| crystal | symmetry | functional | result |
|---|---|---|---|
| AgCsBr2 | Cmcm | r²SCAN+rVV10 | mean mass of the heavier carrier 1.07 mₑ; ratio of the heavier carrier's mean mass to the lighter one's 3.14 |
| ordered In0.5Al0.5Sb | R3m | r²SCAN+rVV10 with independent particles and r²SCAN+rVV10's gap | electronic permittivity by independent particles 12.27; spread of the onset of absorption between polarisations 0.18 eV |
| Li3O2H2I | Pmmn | DD-r²SCANH with spin-orbit coupling | excess of the least direct gap over the band gap by DD-r2SCANH 0.00 eV |
| PtPd2H2 | C2221 | DFT-PBEsol | volume 10.3 Å³/atom |